Computed values

According to RPBE, Sb6 cluster on Mo(110) (minimum-energy configuration found, non-reacted with the surface) (remark: the same calculation in r2SCAN+rVV10 missed its lab check) has a binding energy per atom against isolated adatoms (positive if bound) of -0.19 eV, a binding energy per atom against free atoms (positive if bound) of 3.93 eV, an energy to split into adsorbed clusters of 4 and 2 atoms of -0.01 eV and an energy to split into adsorbed clusters of 3 and 3 atoms of -0.22 eV.
According to GGA-PBEsol, cluster of 4 In atoms on Si(111) terminated by a single H on each top Si atom (minimum-energy configuration found, non-reacted with the surface) (remark: the same calculation in r2SCAN+rVV10 missed its lab check; a larger cell may hold a lower, longer shape; rests on an intact structure that is metastable against reacting with the surface) has a binding energy per atom against isolated adatoms (positive if bound) of 0.51 eV, an energy to detach one atom as an isolated adatom of 1.01 eV, a binding energy per atom against free atoms (positive if bound) of 1.60 eV and an energy to split into adsorbed clusters of 2 and 2 atoms of 1.52 eV.